We ran hybrid DFT (HSE06) on the C_Ga defect near the interface of Si₃N₄ with the polar faces of GaN (5.7 Å into the GaN from its (0001) gallium-face interface with Si₃N₄ (interface 1)) (remark: one site in one model; shallow levels aren't counted) and found that its stable charge from the valence band maximum to the conduction band minimum of GaN is 1 e.